| Compound | Case | Method | Remark | A(¹⁸¹Ta) principal component (smallest in magnitude) [MHz] | Intermediate-magnitude principal value of the ¹⁸¹Ta hyperfine coupling tensor [MHz] | Tantalum-181 principal hyperfine parameter of greatest magnitude [MHz] |
|---|---|---|---|---|---|---|
| monoclinic HfO2 | Sc_Hf-Ta_Hf pair, charge +1, spin 1/2, about C1 symmetry, nucleus: Ta with 7 O at 1.94 to 2.23 Å, part of the defect, 5.35 Å from the atom with the most spin | DFT-HSE06 | transition-metal guests' couplings missed their lab check; the PAW potential made test molecules' isotropic parts too large; the isotropic part lacks core polarization; in a test radical the isotropic part was over 25% off the all-electron value | -0.07 | -0.20 | -0.22 |